Simulation summary

PBE+U run on CsF6Ni2 (space group Fd-3m, cubic) finished: highest spin moment of any atom = 1.620 Bohr magnetons
HSE03 run on Mo3ReS8 (space group P-6m2, hexagonal), +3% isotropic strain within the (0001) plane finished: highest spin moment of any atom = 0.579 Bohr magnetons